Calculated properties

| Formula | Symmetry | Case | Functional | Remark | Result |
|---|---|---|---|---|---|
| BiAu₂In | Pm | external pressure of 8 GPa | DFT (PBEsol) | without LO-TO splitting | highest zone-center phonon frequency 148 cm-1 |
| V2MoO8 | Cmm2 | -2% uniaxial strain along [001] | DFT (PBEsol) | without LO-TO splitting | highest zone-center phonon frequency 953 cm-1 |
| Sn₃Rh₄Nb₄Sb | P4̄3m | +1% biaxial strain in (111), no Poisson relaxation | PET-OMat-S (machine-learned potential) | - | energy relative to the unstrained cell 4.481 meV/atom; mean in-plane stress, positive in tension 3.450 GPa |
| HgMg₂O₃ | C2/m | - | SevenNet-l3i5+D3(BJ) (machine-learned potential) | - | highest zone-centre vibration of the computed cell 721.4 cm⁻¹ |
| AgScSe₂ | P3m1 | - | DFT (r2SCAN) | - | formation energy -1.27 eV/atom |
| Ag₃As₁₁ | Cm | +2% (001) biaxial strain | MACE-MPA-0 (machine-learned potential) | - | lowest optical phonon at the zone centre (negative if imaginary) 41.89 cm⁻¹ |
| indium(III) hydride | Immm | - | N12 | doubtful: it includes the strain energy of another functional's geometry | formation energy 0.55 eV/atom |
| Al₂V₃Ti₃C₄ | P3̄m1 | - | DFT (PBEsol) | - | elastic constant C33 340.0 GPa; elastic constant C44 151.5 GPa; Poisson's ratio (Hill average) 0.185; longitudinal speed of sound in a polycrystal 8.953 km/s; transverse speed of sound in a polycrystal 5.567 km/s; elastic Debye temperature 808.1 K |
| Al4N3P | Cm | - | AM05 | - | calculated smallest direct gap 0.397 eV |
| NiZn₅O₆ | C2/m | shear strain of +3% between the [100] and [010] directions | DFT (PBEsol) | without LO-TO splitting | highest zone-center phonon frequency 500 cm-1 |
| Ba₂SbAsO₇ | Imma | - | EV93 | - | mean electron effective mass 0.36 m_e |
| V₂HfTaN₄ | Pmm2 | - | DFT (LDA) | - | volume 9.7 Å³/atom |
| HfAl₂ZnN₄ | I4̄2m | - | DFT (PBEsol) | - | shear modulus (Hill average) 72.75 GPa; Young's modulus (Hill average) 192.1 GPa; elastic constant C11 225.9 GPa; elastic constant C12 147.7 GPa; elastic constant C13 148.8 GPa |
| MoLuO₄F | P1̄ | - | DFT (PBEsol) | - | lowest optical phonon at the zone centre (negative if imaginary) 61.50 cm⁻¹; mean electronic relative permittivity 3.387; long-wavelength refractive index (mean over directions) 1.840 |
| BiAl₂SbO₈ | Cmmm | - | DFT (r2SCAN) | - | mean electron effective mass 0.24 m_e |
| Ir2CuZn | P4mm | +0.75% uniaxial strain along [100] | DFT (r2SCAN) | - | lattice constant c 7.211 Å; density 15.85 g/cm³; mean distance to the nearest neighbour 2.616 Å; shortest distance from Cu to its first shell of neighbours 2.579 Å; longest distance from Cu to its first shell of neighbours 2.740 Å; mean transverse strain -0.304 % |